At the BEEF-vdW on rev-vdW-DF2 geometries level, an ordered monolayer of the phosphonic acid C11H25O3P (R-PO(OH)2 → RPO3H* + H*, R = undecyl, H* on a surface anion) on clean rutile TiO2(110) slab (3.49 molecules per nm², 2 per cell) (remark: this kind of calculation missed its lab check; sensitive to the slab's thickness; such changes were mostly too negative; protons moved, so the layer isn't quite the equation's product) shows a change in work function on coating (the step in the vacuum level, with no band bending) of -1.36 eV.
According to BEEF-vdW on rev-vdW-DF2 geometries, an ordered monolayer of the thiol C11H22S (R-SH → RS* + ½ H2, R = undec-10-enyl) on unmodified copper (100) (5.26 molecules per nm², 2 per cell) (remark: this kind of calculation missed its lab check; without the metal adatoms that real thiolates bind; such changes were mostly too negative) has a change in work function on coating of -1.26 eV.
At the optB88-vdW on rev-vdW-DF2 geometries level, an ordered monolayer of the aminosilane C10H17NSi (O-H* + R-SiMe2(NMe2) → O-SiMe2R* + HNMe2, R = phenyl) on hydroxylated wurtzite ZnO(0001), with 5.6 bridging OH per nm² (2.22 molecules per nm², 2 per cell) (remark: this kind of calculation missed its lab check; the polar slab has an unscreened field; such changes were mostly too negative) shows a change in work function on coating (the step in the vacuum level, with no band bending) of 0.68 eV.
According to rev-vdW-DF2, an ordered monolayer of the carboxylic acid C13H23F3O2 (R-COOH → RCOO* + ½ H2, R = 12,12,12-trifluorododecyl) on clean (110) facet of RuAl (3.99 molecules per nm², 1 per cell) (remark: this kind of calculation missed its lab check; r2SCAN+rVV10's magnetism here may be an artefact; such changes were mostly too negative) has a change in work function on coating of 0.08 eV.
According to BEEF-vdW on rev-vdW-DF2 geometries, an ordered monolayer of the alcohol C8H18O (R-OH → RO* + ½ H2, R = octyl) on bare Ir(111) (4.49 molecules per nm², 2 per cell) (remark: this kind of calculation missed its lab check; such changes were mostly too negative) has a change in work function on coating of -0.88 eV.
According to rev-vdW-DF2, an ordered monolayer of the phosphonic acid C6H6F9O3P (R-PO(OH)2 → RPO3H* + ½ H2, R = 1H,1H,2H,2H-perfluorohexyl) on unmodified rhodium (111) (3.22 molecules per nm², 2 per cell) (remark: this kind of calculation missed its lab check; such changes were mostly too negative) has a change in work function on coating of 0.00 eV.
According to optB88-vdW on rev-vdW-DF2 geometries, an ordered monolayer of the sulfonic acid C10H5F17O3S (R-SO3H → RSO3* + ½ H2, R = 1H,1H,2H,2H-perfluorodecyl) on bare Co(0001) (3.17 molecules per nm², 1 per cell) (remark: this kind of calculation missed its lab check; such changes were mostly too negative; noisy by about 0.05 eV) has a change in work function on coating of -0.50 eV.
At the rev-vdW-DF2 level, an ordered monolayer of the carboxylic acid C19H38O2 (R-COOH → RCOO* + H*, R = octadecyl, H* on a surface anion) on bare tetragonal SrTiO3(001), SrO-ended (4.95 molecules per nm², 3 per cell) (remark: this kind of calculation missed its lab check; such changes were mostly too negative) shows a change in work function on coating (the step in the vacuum level, with no band bending) of 2.01 eV.
At the rev-vdW-DF2 level, an ordered monolayer of the carboxylic acid C13H23F3O2 (R-COOH → RCOO* + H*, R = 12,12,12-trifluorododecyl, H* on a surface anion) on clean (10-10) facet of GaN (4.06 molecules per nm², 2 per cell) (remark: this kind of calculation missed its lab check; such changes were mostly too negative) shows a change in work function on coating (the step in the vacuum level, with no band bending) of 0.21 eV.
At the r2SCAN+rVV10 on rev-vdW-DF2 geometries level, an ordered monolayer of the phosphonic acid C10H6F17O3P (R-PO(OH)2 → RPO3H* + H*, R = 1H,1H,2H,2H-perfluorodecyl, H* on a surface anion) on bare β-Ga2O3(010) (1.46 molecules per nm², 1 per cell) (remark: this kind of calculation missed its lab check; such changes were mostly too negative; protons moved, so the layer isn't quite the equation's product) shows a change in work function on coating (the step in the vacuum level, with no band bending) of -0.29 eV.
At the rev-vdW-DF2 level, an ordered monolayer of the carboxylic acid C7HF5O2 (R-COOH → RCOO* + ½ H2, R = pentafluorophenyl) on unmodified platinum (111) (3 molecules per nm², 1 per cell) (remark: this kind of calculation missed its lab check; such changes were mostly too negative) shows a change in work function on coating of -0.44 eV.
According to BEEF-vdW on rev-vdW-DF2 geometries, an ordered monolayer of the sulfonic acid C6H6O3S (R-SO3H → RSO3* + ½ H2, R = phenyl) on clean (110) facet of NiAl (4.33 molecules per nm², 2 per cell) (remark: this kind of calculation missed its lab check; such changes were mostly too negative) has a change in work function on coating of -2.59 eV.